Calculated properties

wurtzite AlN (P63mc), Na on Al's site, charge +2, spin 1, about C3v symmetry, nucleus: Al with 4 N at 1.89 Å, 6.08 Å from the atom with the most spin
functional: r²SCAN on HSE06 geometries
remark: the ground state is unsure; may be spin-contaminated; the isotropic part lacks core polarization
isotropic ²⁷Al hyperfine coupling a: -5.12 MHz
axial ²⁷Al hyperfine coupling b (A∥ = a + 2b): -0.13 MHz